According to HSE, AlIn [Fdd2, no. 43] (remark: doubtful: it includes the strain energy of another functional's geometry) has an energy relative to the Pmma order of -16.35 meV/atom.

According to vdW-DF2, Zr2NiSi [Pmmn, no. 59] (remark: doubtful: it includes the strain energy of another functional's geometry) has an energy relative to the Pmma order of -85.86 meV/atom.

At the WC level, Sr3Ca3Zn2 [P2/m, no. 10] (remark: doubtful: it includes the strain energy of another functional's geometry) shows an energy relative to the Pmma order of -1.701 meV/atom.